A Cl atom (bonded to Ge, and to Ru of the surface) of intact adsorbed GeCl4 on (0001) face of ruthenium with 25% of its hcp hollows filled by oxygen in a 2×2 superstructure (surface coverage 0.99 nm⁻²) was studied in r²SCAN+rVV10 (remark: at best metastable, as a reacted form is lower), where its d_Cl-Ge equals 2.20 Å, its adsorbate–surface Cl–Ru bond length equals 2.52 Å and its perpendicular height above the outermost heavy atom of the adsorbate-free substrate equals 1.3 Å.